DFT results

With r2SCAN+SOC, we obtain for a neutral In vacancy (next to 2 Hf, 4 In and 6 Ti) in HfTi5In6 [Immm] (36-atom cell, from the pure elements) (remark: doubtful: it includes the strain energy of another functional's geometry) a formation energy of 2.42 eV. With MACE-MPA-0 (machine-learned potential), we obtain for a neutral niobium monovacancy (next to 6 Nb, 5 Si and 4 Ti) in Ti₅Nb₅Si₆ (titanium niobium silicide) [No. 8] (48 atoms per supercell, pure elements as reference) a formation energy of 3.23 eV. Calculations on a neutral W-on-Nb antisite in Nb3W4 [R3] (35-atom cell, Nb-rich) with PET-OMat-S (machine-learned potential) yield a formation energy of -0.03 eV. Calculations on neutral hydrogen in an interstitial position in Hf-Ti-Al compound HfTiAl₂ [No. 123] (32 atoms per supercell, pure elements as reference) with DFT-HSE06 (remark: doubtful: it includes the strain energy of another functional's geometry) yield a formation energy of -0.05 eV.